First-principles data

r2SCAN predicts that LiBaIn2P3 (space group P63/mmc, no. 194) has a formation enthalpy of -0.59 eV per atom.

r2SCAN predicts that NaZr2N3 (space group C2/m, no. 12) has a formation enthalpy of -1.55 eV per atom.

r2SCAN+rVV10 gives La3ScSb3 (space group I4/mmm) a volume per atom of 32.5 Å³/atom.

r2SCAN+rVV10 gives beta-tellurium monoiodide a m_e* of 0.35 m_0.

r2SCAN predicts that NaDyTi2O6 (space group P21/m, no. 11) has a high-frequency dielectric constant ε_∞ of 5.68, a lowest zone-center optical phonon frequency of -110 cm⁻¹ and a frequency of the highest optical mode at the Γ point (LO–TO splitting included) of 812 cm⁻¹.

r2SCAN predicts that lithium tungstate (space group R-3, no. 148) has a calculated density of 4.60 g/cm3, an E_compound − E_competing phases of -33 meV per atom and a cohesive energy E_c of 5.63 eV per atom.

a fit to the RPA's screening (on r2SCAN's bands) predicts that KBiTeS (space group R3m, no. 160) has a reciprocal screening length of 1.15 Å⁻¹.

r2SCAN, averaged at 300 K gives rocksalt strontium oxide a direction-averaged hole mass of 1.41 m_0.